DFT results

CsFeS2O8 [P-3], neutral O vacancy (2-fold site), 36-atom cell
functional: PBEsol+DMFT
remark: not the ground state
max. long-lived d moment (PM state): 4.732 μB
maximum short-time (τ = 0) d-shell moment: 4.757 μB

Fe5CoPt4 [#47], (110) surface, 4.3 Å film
functional: PBEsol+DMFT
max. long-lived d moment (PM state): 2.918 μB
maximum short-time (τ = 0) d-shell moment: 3.034 μB

TaMoS2Se2 [#156], I on the Se site (site 1 of 4), 1 in 12
functional: PBEsol+DMFT
max. long-lived d moment (PM state): 0.219 μB
maximum short-time (τ = 0) d-shell moment: 1.779 μB

VCo3 [#221], (111) surface, 6.0 Å film
functional: PBEsol+DMFT
max. long-lived d moment (PM state): 0.444 μB
maximum short-time (τ = 0) d-shell moment: 1.960 μB
quasiparticle mass renormalisation: 1.680

RuSn2 [#140], W on the Sn site, 25% W
functional: PBEsol+DMFT
max. long-lived d moment (PM state): 0.053 μB
maximum short-time (τ = 0) d-shell moment: 1.465 μB

GdFe2 [#227], neutral antisite Fe on the Gd sublattice, 24-atom cell
functional: PBEsol+DMFT
max. long-lived d moment (PM state): 2.571 μB
maximum short-time (τ = 0) d-shell moment: 2.780 μB

NbIrIn [#189], (10-10) surface, 6.7 Å film
functional: PBEsol+DMFT
max. long-lived d moment (PM state): 0.370 μB
maximum short-time (τ = 0) d-shell moment: 1.846 μB
quasiparticle mass renormalisation: 1.166

Fe2HfSi2 [Pbcm]
functional: PBEsol+DMFT
max. long-lived d moment (PM state): 0.648 μB
maximum short-time (τ = 0) d-shell moment: 1.800 μB
quasiparticle mass renormalisation: 1.873

lead palladium oxide [#74], neutral Pb vacancy defect, 32-atom cell
functional: PBEsol+DMFT
max. long-lived d moment (PM state): 0.069 μB
maximum short-time (τ = 0) d-shell moment: 0.937 μB

K2VBr6, (111)-oriented film, about 12 Å thick (on the ordered crystal's own axes), with Cs for the outermost K
functional: PBEsol+DMFT
max. long-lived d moment (PM state): 1.118 μB
maximum short-time (τ = 0) d-shell moment: 1.756 μB

Na2MnGeO4 [#7], Fe on the Mn site, 1 in 4
functional: PBEsol+DMFT
max. long-lived d moment (PM state): 4.827 μB
maximum short-time (τ = 0) d-shell moment: 4.844 μB

WNi14Ga [#123], neutral Ni vacancy defect (site 2 of 5), 32-atom cell
functional: PBEsol+DMFT
max. long-lived d moment (PM state): 0.369 μB
maximum short-time (τ = 0) d-shell moment: 1.051 μB

SrFe2P2 [I4/mmm], (101) surface, 3.6 Å film
functional: PBEsol+DMFT
max. long-lived d moment (PM state): 1.801 μB
maximum short-time (τ = 0) d-shell moment: 2.249 μB

Hf2CoNi6, (001)-oriented film, about 12 Å thick (on the ordered crystal's own axes), with Ru for the outermost Ni
functional: PBEsol+DMFT
max. long-lived d moment (PM state): 0.292 μB
maximum short-time (τ = 0) d-shell moment: 1.562 μB
quasiparticle mass renormalisation: 1.372

Fe3CoPt2Ni2 [#47], neutral Ni vacancy defect (next to 4 Co, 4 Fe and 4 Pt), 32-atom cell
functional: PBEsol+DMFT
max. long-lived d moment (PM state): 2.620 μB
maximum short-time (τ = 0) d-shell moment: 2.831 μB

Heusler MnRu2Sb
functional: PBEsol+DMFT
max. long-lived d moment (PM state): 3.668 μB
maximum short-time (τ = 0) d-shell moment: 3.807 μB

Ta2Nb, (10-10)-oriented film, about 12 Å thick ({211} on the underlying cubic axes)
functional: PBEsol+DMFT
max. long-lived d moment (PM state): 0.130 μB
maximum short-time (τ = 0) d-shell moment: 1.735 μB
quasiparticle mass renormalisation: 1.033

ScNiGa2 [Cmcm], (001) surface, 6.4 Å film
functional: PBEsol+DMFT
max. long-lived d moment (PM state): 0.048 μB
maximum short-time (τ = 0) d-shell moment: 1.012 μB
quasiparticle mass renormalisation: 1.060

IrRh2Ni5 [#139]
functional: PBEsol+DMFT
max. long-lived d moment (PM state): 0.348 μB
maximum short-time (τ = 0) d-shell moment: 1.242 μB

NbCr2Se6 [C2/m], neutral Se vacancy (next to 3 Cr), 27-atom cell
functional: PBEsol+DMFT
max. long-lived d moment (PM state): 2.981 μB
maximum short-time (τ = 0) d-shell moment: 3.258 μB

TiTa2Si2 [#127], (100) surface, 6.6 Å film
functional: PBEsol+DMFT
max. long-lived d moment (PM state): 0.227 μB
maximum short-time (τ = 0) d-shell moment: 1.621 μB
quasiparticle mass renormalisation: 1.072

Mn3Pt [#221]
functional: PBEsol+DMFT
max. long-lived d moment (PM state): 1.389 μB
maximum short-time (τ = 0) d-shell moment: 2.461 μB
quasiparticle mass renormalisation: 3.019

CaV2O5 [#59]
functional: PBEsol+DMFT
max. long-lived d moment (PM state): 0.990 μB
maximum short-time (τ = 0) d-shell moment: 1.576 μB

MgRuO4 [#14], (001) surface, 5.0 Å film
functional: PBEsol+DMFT
max. long-lived d moment (PM state): 1.243 μB
maximum short-time (τ = 0) d-shell moment: 1.960 μB

Co3Sn2 [#166], neutral Sn vacancy defect (6-fold site), 30-atom cell
functional: PBEsol+DMFT
max. long-lived d moment (PM state): 0.932 μB
maximum short-time (τ = 0) d-shell moment: 1.618 μB

Ti4C3S [#194], F on the C site (site 2 of 2), 16.7% F
functional: PBEsol+DMFT
max. long-lived d moment (PM state): 0.469 μB
maximum short-time (τ = 0) d-shell moment: 1.665 μB

Hf3Ti3Al2 [#25]
functional: PBEsol+DMFT
max. long-lived d moment (PM state): 0.193 μB
maximum short-time (τ = 0) d-shell moment: 1.656 μB
quasiparticle mass renormalisation: 1.129

WAl5 [#182], Fe on the W site, 1 in 6
functional: PBEsol+DMFT
max. long-lived d moment (PM state): 0.370 μB
maximum short-time (τ = 0) d-shell moment: 1.785 μB

LaCo2 [Fd-3m], Rh substituting for Co, 25% Rh
functional: PBEsol+DMFT
max. long-lived d moment (PM state): 0.450 μB
maximum short-time (τ = 0) d-shell moment: 1.526 μB

Zr3Fe2Rh [#123], neutral Rh vacancy defect, 24-atom cell
functional: PBEsol+DMFT
max. long-lived d moment (PM state): 0.637 μB
maximum short-time (τ = 0) d-shell moment: 1.817 μB

BaMoO3 [#194]
functional: PBEsol+DMFT
max. long-lived d moment (PM state): 0.473 μB
maximum short-time (τ = 0) d-shell moment: 1.677 μB

Ba2FeNbO6 [Fm-3m], Sn substituting for Nb, 1 in 4
functional: PBEsol+DMFT
remark: not the ground state
max. long-lived d moment (PM state): 4.693 μB
maximum short-time (τ = 0) d-shell moment: 4.721 μB